1. FeMn3B2 [Fmm2], -1% biaxial strain in the (001) plane: DFT-r2SCAN distance from manganese to the furthest atom in its first coordination sphere 2.769 Å, ε⊥ (normal to the (001) plane) 1.145 %